r²SCAN+rVV10 gives anatase TiO2 with 1 Hf for Ti in 8 formula units ((001) film at -2% biaxial strain, space group P-4) (remark: not checked against measurements) a Hf effective coordination number of 5.9, a largest Hf displacement magnitude u$_{max}$ from ideal positions of 0.00 angstrom and a largest O displacement magnitude u$_{max}$ from ideal positions of 0.18 angstrom.
HISS predicts that F on N's site in wurtzite GaN [P63mc] (net spin 0 μB at charge +2 and 1 μB at charge +1) (remark: one charge is never the lowest (negative U); one vibration describes it poorly; from an extrapolated curve; such values missed their lab check) has a Huang-Rhys parameter for charge state +1, from the relaxed geometry of charge state +2 of 35.